Calculated properties

Within r²SCAN, RuMnYP2 (I-4m2) is found to have an atomic volume of 15.4 Å³ per atom.